| Formula | Symmetry | Case | Functional | Mean outward shift of the defect site's first shell of neighbours [Å] | Largest shift of a host atom [Å] |
|---|---|---|---|---|---|
| CuO | P42/mmc | neutral Cu vacancy, 32-atom cell | GGA-PBEsol | 0.178 | 0.182 |